DFT results

formula, symmetry, system, theory, Bader charge of the Er atom in charge state +1 [e]
MgAl2O4 spinel, Fd-3m, Er on Mg's site, r2SCAN meta-GGA, 2.15